Calculated properties

the bond-breaking step CH3OH* → CH2OH* + hydrogen adatom on molybdenum (321) with a preadsorbed C6H6 density of 1.2 nm⁻² (slab cell with a surface area of 1.67 nm²) was studied in RPBE//rev-vdW-DF2 (remark: any barrier to entering the layer is left out), where its energy of the transition state relative to the gas-phase reactant equals 0.46 eV. the reaction HCOOH* → CHOH* + O* on Ir(111) precovered with 2.9 PF3 per nm² (1.03 nm² cell) was studied in rev-vdW-DF2 (remark: this method missed its lab check on clean surfaces' barriers; any barrier to entering the layer is left out), where its energy of the transition state relative to the gas-phase reactant equals 0.22 eV. Within RPBE//rev-vdW-DF2, the reaction Ru(dmbd)(CO)3* → Ru(dmbd)(CO)2* + CO* on Ru(0001) precovered with 7.5 CO per nm² (1.59 nm² cell, dmbd: 2,3-dimethylbutadiene) is found to have an energy of the transition state relative to the gas-phase reactant of 0.80 eV and an energy of the transition state less that on the clean surface, both relative to the gas of 1.75 eV.